compound & space group & functional & remark & result \\
\hline
AlNi$_{2}$Ca & No. 194 & r2SCAN & - & average Bader charge of Ca 1.38 e; average Bader charge of Ni -1.44 e; average Bader charge of Al 1.49 e \\
YTb$_{2}$Cs$_{3}$Se$_{6}$ & No. 12 & r2SCAN+rVV10 & - & conduction-band effective mass 0.47 m_0 \\
Ca(SCN)$_{2}$·4H$_{2}$O & No. 154 & r2SCAN+rVV10 & - & bulk-to-shear modulus ratio 2.46; v$_{l}$ 4.69 km/s; v$_{t}$ 2.41 km/s; mean sound velocity v$_{m}$ 2.70 km/s; Debye temperature 354 K; minimum lattice thermal conductivity κ$_{min}$ 1.0 W/mK \\
MnAg$_{6}$F$_{12}$ & No. 148 & r2SCAN+U & metallic, and in good metals electrons carry most of the heat & bulk-to-shear modulus ratio 6.44; v$_{l}$ 3.69 km/s; v$_{t}$ 1.32 km/s; mean sound velocity v$_{m}$ 1.50 km/s; Debye temperature 183 K; minimum lattice thermal conductivity κ$_{min}$ 0.59 W/mK \\
Ta2WGe6 & C222 & r2SCAN & - & real part of the dielectric constant at a wavelength of 633 nm 20; absorptive part ε$_{2}$ of the complex permittivity for 633 nm light 32 \\
In2CrSnCl6 & P-1 & r2SCAN+U+rVV10 & - & V/N 27.5 Å³ per atom \\
FeSbO$_{4}$ & No. 119 & r2SCAN+U & - & n(O 2p) per atom summed over filled states 5.1; occupied O 2p band center relative to the valence band maximum -2.43 eV \\
P3TeO9 & Cc & r2SCAN & - & local magnetic moment on Te 0.19 μB \\
PdSr$_{2}$Ba$_{3}$ & No. 71 & r2SCAN & - & logarithmic volume derivative of the magnetic moment 1.81; B 12.2 GPa \\
AuAgSbTe$_{3}$ & No. 11 & r2SCAN+rVV10 & - & Ag 4d partial density of states at the Fermi level per eV per Ag atom 0.17; Au 5d partial density of states at the Fermi level per eV per Au atom 0.11; Sb 5s partial density of states at the Fermi level per eV per Sb atom 0.081; Sb 5p partial density of states at the Fermi level per eV per Sb atom 0.17; Te 5s partial density of states at the Fermi level per eV per Te atom 0.011; Te 5p partial density of states at the Fermi level per eV per Te atom 0.54 \\
VPaBa$_{2}$O$_{6}$ & No. 225 & r2SCAN & - & E$_{form}$ -3.35 eV per atom \\
Al$_{3}$Au$_{4}$AgY$_{2}$ & No. 115 & r2SCAN & - & L* 82; CIE 1976 a* coordinate 4; b* 25; CIELAB chroma C* 25 \\
Au$_{4}$Cu$_{2}$Sr & No. 139 & HSE06 & - & theoretical band gap E$_{g}$ 0.00 eV \\
UPm$_{3}$K$_{3}$S$_{8}$ & No. 166 & r2SCAN+rVV10 & - & m$_{n}$* parallel to the (001) plane 8.2 m_0 \\
Al$_{2}$Ba$_{3}$O$_{5}$Cl$_{2}$ & No. 199 & r2SCAN & - & theoretical E$_{g}$^dir 4.97 eV \\
RuMn$_{2}$Cr & No. 123 & r2SCAN & - & σ$_{abs}$/V for a small spherical nanoparticle in water at λ = 400–700 nm 9.9 μm²/μm³; σ$_{abs}$/V for a small spherical nanoparticle in water at λ = 700–1350 nm 5.4 μm²/μm³ \\